crystal, case, method, remark, result
amorphous InGaZnO4 (cooled at 3 K/ps), "Ga atom (neighbours O at 1.83, 1.88, 1.88 and 1.88 Å; nearest metal In at 3.18 Å; 2.4 Å from the defect) at interstitial H (charge 0; as H on metal; nearest metals Zn at 1.8 Å, Ga at 2.1 Å, Ga at 2.4 Å, Ga at 2.6 Å and Ga at 3.3 Å)", LAK on r²SCAN geometries, a learned potential made the glass; the structure isn't a minimum in HSE06; the isotropic part lacks core polarization; this form is never the stable one in HSE06, Fermi contact term of the ⁶⁹Ga nucleus -40.7 MHz; ⁶⁹Ga hyperfine tensor eigenvalue closest to zero -39.0 MHz; ⁶⁹Ga hyperfine coupling A_yy (intermediate-magnitude principal value) -40.7 MHz; principal ⁶⁹Ga HFCC (largest in magnitude) -42.2 MHz
a-Ga2O3, "Ga atom (neighbours O at 1.85, 1.85, 1.87 and 1.88 Å; nearest metal Ga at 3.09 Å; 4.12 Å from the defect) at an O vacancy (charge +1; the missing O was bonded to 3 Ga; nearest metals Ga at 1.8 Å, Ga at 2.1 Å, Ga at 3.0 Å, Ga at 3.2 Å and Ga at 3.3 Å)", HSE06 on r²SCAN geometries, not checked against measurements; a learned potential made the glass; this method's Ga and In couplings were 30 to 70% too small in two measured radicals; the isotropic part lacks core polarization; this form is never the stable one in HSE06, Fermi contact term of the ⁶⁹Ga nucleus 33.7 MHz; ⁶⁹Ga hyperfine tensor eigenvalue closest to zero 32.1 MHz; ⁶⁹Ga hyperfine coupling A_yy (intermediate-magnitude principal value) 32.6 MHz; principal ⁶⁹Ga HFCC (largest in magnitude) 36.3 MHz
amorphous GaZnO_x (Ga/Zn = 5/1), "Ga atom (neighbours O at 1.78, 1.82, 1.88 and 1.88 Å; nearest metal Ga at 2.98 Å; 4.59 Å from the defect) at an O vacancy (charge +1; the missing O was bonded to 2 Ga and 1 Zn; nearest metals Ga at 1.9 Å, Ga at 1.9 Å, Zn at 2.6 Å, Ga at 3.1 Å and Ga at 3.3 Å)", HSE06 on r²SCAN geometries, not checked against measurements; a learned potential made the glass; this method's Ga and In couplings were 30 to 70% too small in two measured radicals; the isotropic part lacks core polarization; this form is never the stable one in HSE06, Fermi contact term of the ⁶⁹Ga nucleus 54.2 MHz; ⁶⁹Ga hyperfine tensor eigenvalue closest to zero 50.4 MHz; ⁶⁹Ga hyperfine coupling A_yy (intermediate-magnitude principal value) 51.0 MHz; principal ⁶⁹Ga HFCC (largest in magnitude) 61.1 MHz
amorphous GaZnO_x (Ga/Zn = 1/1), metal with the most spin at an O vacancy (charge +1), HSE06 on r²SCAN geometries, not checked against measurements; a learned potential made the glass; this method's Ga and In couplings were 30 to 70% too small in two measured radicals; the isotropic part lacks core polarization; such forms are almost never the stable ones; some sites may ionize in a larger cell; some sites aren't minima in HSE06, isotropic ⁶⁹Ga hyperfine coupling (mean over 27 sites where that is Ga) 2116 MHz; isotropic ⁶⁹Ga hyperfine coupling (lowest of 27 sites where that is Ga) 836 MHz; isotropic ⁶⁹Ga hyperfine coupling (highest of 27 sites where that is Ga) 4338 MHz; scatter (1σ) of the isotropic ⁶⁹Ga hyperfine coupling (over 27 sites where that is Ga) 922 MHz
amorphous InGaO_x (In/Ga = 1/5), "Ga atom (neighbours O at 1.88, 1.89, 1.93 and 1.94 Å; H at 1.96 Å; nearest metal Ga at 2.93 Å; 1.96 Å from the defect) at an O vacancy holding two H (charge +1; as H2; the missing O was bonded to 3 Ga; nearest metals Ga at 2.2 Å, Ga at 2.2 Å, Ga at 2.5 Å, In at 3.5 Å and Ga at 3.7 Å)", LAK on r²SCAN geometries, not checked against measurements; a learned potential made the glass; it may ionize in a larger cell; the isotropic part lacks core polarization; this form is never the stable one in HSE06, Fermi contact term of the ⁶⁹Ga nucleus 918 MHz; ⁶⁹Ga hyperfine tensor eigenvalue closest to zero 878 MHz; ⁶⁹Ga hyperfine coupling A_yy (intermediate-magnitude principal value) 880 MHz; principal ⁶⁹Ga HFCC (largest in magnitude) 995 MHz
amorphous In-Ga-Zn-O (In:Ga:Zn = 1:4:1), "Ga atom (neighbours O at 1.84, 1.88, 1.99 and 2.22 Å; nearest metal Ga at 2.82 Å; 1.76 Å from the defect) at an O vacancy (charge +1; the missing O was bonded to 3 Ga; nearest metals Ga at 1.6 Å, Ga at 1.8 Å, Ga at 2.4 Å, Ga at 3.6 Å and Ga at 3.7 Å)", r²SCAN, not checked against measurements; a learned potential made the glass; this method's Ga and In couplings were 30 to 70% too small in two measured radicals; the isotropic part lacks core polarization; this form is never the stable one in HSE06, Fermi contact term of the ⁶⁹Ga nucleus 784 MHz; ⁶⁹Ga hyperfine tensor eigenvalue closest to zero 735 MHz; ⁶⁹Ga hyperfine coupling A_yy (intermediate-magnitude principal value) 742 MHz; principal ⁶⁹Ga HFCC (largest in magnitude) 876 MHz